Formula	Space group	Functional	Result	lab value
marcasite-type iron diphosphide	-	DFT-r2SCAN	electronic permittivity 18.36; lowest optical vibration 223 cm⁻¹; highest vibration at Γ, with the longitudinal shift 498 cm⁻¹; mean Born charge of Fe -5.75 e; largest principal refractive index 4.46	-
YSeBr	Pmmn, orthorhombic	DFT-r2SCAN	electronic permittivity 4.65	-
TaSbO4	P21/c	DFT-r2SCAN	electronic permittivity 4.74; lowest optical vibration at Γ 44 cm⁻¹; highest vibration at Γ, with the longitudinal shift 843 cm⁻¹; mean frequency of the polar vibrations 127 cm⁻¹	-
actinium oxyiodide (AcOI)	P4/nmm, tetragonal	DFT-r2SCAN	electronic permittivity 4.32	-
KPb3SbTe5	C2/m, monoclinic	DFT-r2SCAN	electronic permittivity 17.48	-
MgBeF4	I-4	DFT-r2SCAN	electronic permittivity 1.49; lowest optical vibration at Γ 40 cm⁻¹; highest vibration at Γ, with the longitudinal shift 903 cm⁻¹	-
RuAsTe	P21/c, monoclinic	DFT-r2SCAN	electronic permittivity 18.07; lowest optical vibration at Γ 101 cm⁻¹; top vibration frequency 317 cm⁻¹	-
PbSnF4	Aem2	DFT-r2SCAN	electronic permittivity 3.60	-
3R delafossite YCuO2	-	DFT-r2SCAN	electronic permittivity 4.63; lowest optical vibration at Γ 127 cm⁻¹; highest vibration at Γ, with the longitudinal shift 726 cm⁻¹	-
Na2S4O6·2H2O	C2	DFT-r2SCAN	electronic permittivity 2.54; lowest optical vibration at Γ 64 cm⁻¹; highest vibration at Γ, with the longitudinal shift 3734 cm⁻¹; mean frequency of the polar vibrations 159 cm⁻¹	-
zinc-blende GaP	F-43m	DFT-r2SCAN	electronic permittivity 9.36; lowest optical vibration at Γ 360 cm⁻¹; highest vibration at Γ, with the longitudinal shift 397 cm⁻¹; polar coupling factor 1/ε∞ − 1/ε0 0.0190	electronic permittivity 9.11 (300 K)
dilithium hydrogen phosphate (Li2HPO4)	P21, monoclinic	DFT-r2SCAN	electronic permittivity 2.28; lowest optical vibration at Γ 82 cm⁻¹; highest vibration at Γ, with the longitudinal shift 3067 cm⁻¹	-
vanadium antimonate (VSbO4)	P21/m, monoclinic	DFT-r2SCAN	electronic permittivity 4.59	-
Be7SiN6	Pc	DFT-r2SCAN	electronic permittivity 4.37; lowest optical vibration 202 cm⁻¹; highest vibration at Γ, with the longitudinal shift 1124 cm⁻¹; width of negative permittivity between 770 and 1250 cm⁻¹ 132 cm⁻¹	-
thorium diselenide (ThSe2)	P21/m, monoclinic	DFT-r2SCAN	electronic permittivity 10.03; lowest optical vibration 32 cm⁻¹; highest vibration at Γ, with the longitudinal shift 226 cm⁻¹; total width of the hyperbolic ranges 147 cm⁻¹; lowest polar vibration 38 cm⁻¹	-
TlLaO2	R-3m	DFT-HSE06	electronic permittivity 5.49; lowest optical vibration -58 cm⁻¹; top vibration frequency 437 cm⁻¹	-